Calculated properties

With GGA-PBEsol, we obtain for MnCoS [P4̄3m] a density of 6.091 g/cc, an average nearest-neighbor distance ⟨dNN⟩ of 2.296 Å and a lattice constant a of 5.419 Å.
Calculations on Ni₃In₅Al [P3m1] with GGA-PBEsol yield a density of 7.776 g/cc, an average nearest-neighbor distance ⟨dNN⟩ of 2.581 Å and an average nearest-neighbor distance at the 8-coordinate Ni site of 2.620 Å.